Compound; Space group; Case; Functional; Result
orthorhombic Pd5Mn; #38; +1.5% uniaxial strain along [100]; DFT-PBEsol; "maximum first-shell bond length around palladium 2.764 angstrom; avg. transverse strain εT -0.456 %"
monoclinic Pd8SbP2; #12; +1.5% biaxial strain in the (100) plane; DFT-r2SCAN; "maximum first-shell bond length around palladium 2.504 angstrom; out-of-plane strain normal to (100) -1.504 %"
Pd2Cu2Sn; C2/m; +2% biaxial strain in the (001) plane; DFT-r2SCAN; "maximum first-shell bond length around palladium 2.902 angstrom; out-of-plane strain normal to (001) -3.267 %"
triclinic AlPdAg5; #1; -; DFT-r2SCAN; maximum first-shell bond length around palladium 3.028 angstrom
MnPd4; P-1; -; DFT-r2SCAN; maximum first-shell bond length around palladium 2.779 angstrom
La4NiPdN4; Cmmm; +1.2% biaxial strain in the (001) plane; DFT-r2SCAN; "maximum first-shell bond length around palladium 2.102 angstrom; out-of-plane strain normal to (001) -0.803 %"
PtPd3Ni2Si3; Amm2; +1.5% biaxial strain in the (001) plane; DFT-r2SCAN; "maximum first-shell bond length around palladium 2.925 angstrom; out-of-plane strain normal to (001) -1.776 %"
orthorhombic AuPdV; #47; -; DFT-r2SCAN; maximum first-shell bond length around palladium 2.836 angstrom